Simulation summary

compound & symmetry & functional & mixing energy relative to Zn$_2$Sn$_2$P$_3$Sb and Mg$_2$Sn$_2$P$_3$Sb in the C2 structure [meV atom⁻¹] \\
\hline
MgP$_3$SbSn$_2$Zn & P1 & r2SCAN0+SOC & 7.719 \\